DFT results

crystal & symmetry & method & remark & energy of mixing from La4Zn3Ga and Y4Zn3Ga in the R-3m structure [meV/atom] \\
\hline
La2Y2Zn3Ga & R3m & LDA & doubtful: it includes the strain energy of another functional's geometry & 28.86 \\